We ran ωB97M-V//r2SCAN+rVV10 on bis(tert-butylimido)bis(dimethylamido)molybdenum adsorbed on a full inhibitor layer of butylphosphonic acid (bound by BuPO3H2 + OH* → PC4H10O3* + H2O; 3.4 per nm²) on amorphous SiO2 film surface with an areal OH density of 4.1/nm² (supercell area of 1.45 nm²) (remark: not checked against measurements; one patch of a glass that a learned potential made; the slab has a lower form) and found that its molecular ΔE_ads (negative for binding) is -1.07 eV.
When MoO2Cl2 adsorbed on a full inhibitor layer of pinacolborane (bound by HBpin + H* → BC6H12O2* + H2; 1.7 per nm²) on a-Si3N4 with 4.3 NH2/nm² and 4.3 NH/nm² (supercell area of 1.16 nm²) is calculated with HSE06-D3(BJ)//r2SCAN+rVV10 (remark: not checked against measurements; one patch of a glass that a learned potential made; the slab has a lower form), the molecular ΔE_ads (negative for binding) is -1.08 eV.
We ran optB88-vdW//r2SCAN+rVV10 on pentakis(dimethylamido)tantalum adsorbed on a full inhibitor layer of (dimethylamino)trimethylsilane (bound by SiMe3(NMe2) → SiC5H14N* + ½ H2; 1.9 per nm²) on clean Ru(0001) (supercell area of 1.57 nm²) (remark: not checked against measurements) and found that its molecular ΔE_ads (negative for binding) is -0.82 eV.